The etch step Cl(g) → Cl (on the site's own Si), with the surface's Si-Si parted (the first reaction of Cl• near the Si-Si chain bond of (*Si)(*SiH)2SiCl) on Si(110) capped by a monolayer of H, one on each topmost Si (1.25 nm² surface cell) was studied in r2SCAN+rVV10 (remark: without the halogen atom's spin-orbit coupling), where its ΔE_ZPE for the reaction, from isolated reactants to product equals 0.03 eV.
Within r2SCAN+rVV10, the etch step (*GeH)(*Si)2SiH + Cl2(g) → (*Si)2SiHCl + *GeHCl (Cl2 breaking the Si-Ge dimer bond) on Si0.5Ge0.5(100)-(2×1), with one H on each dimer atom (at the Si that starts bonded to H at 1.49, Si at 2.35, Si at 2.36 and Ge at 2.46 Å, whose 2.46 Å bond breaks, 1.22 nm² cell) (remark: one random arrangement of the alloy; the molecule's second half may instead land elsewhere or escape) is found to have a ΔZPE_rxn (separated reactants → product) of 0.05 eV.
Within r2SCAN+rVV10, the etch step (*Ge)GeH3 → *GeH + GeH2(g) (GeH2 leaving) on H-Ge(111) surface with each top Ge atom singly terminated (1.25 nm² surface cell) is found to have a zero-point correction to the reaction energy to the separated products of -0.13 eV.